DFT results

r2SCAN meta-GGA predicts that Zr2RhPd (space group Amm2) has a bulk modulus K of 156 GPa. r2SCAN meta-GGA gives Rh₁₂ZnB₆ (rhodium zinc boride) (space group #204) a bulk modulus K of 233 GPa. r2SCAN meta-GGA predicts that the Tb-Co-Ga compound Tb₈CoGa₃ (space group #186) has a bulk modulus K of 57 GPa. r2SCAN meta-GGA gives MgTiN2 (space group I41/amd) a bulk modulus K of 231 GPa. r2SCAN meta-GGA gives the Mg-Ag-Ga compound Mg₃Ag₂Ga₄ (space group #12) a bulk modulus K of 66 GPa. r2SCAN meta-GGA predicts that the Sc-Co-Rh-Ga compound Sc₄Co₂RhGa (space group #166) has a bulk modulus K of 105 GPa. r2SCAN+U gives FeNbF₆ (iron niobium fluoride) (space group #2) a bulk modulus K of 16 GPa. r2SCAN meta-GGA gives La₂Pt₄Al₃Ge (lanthanum platinum aluminum germanide) (space group #115) a bulk modulus K of 128 GPa.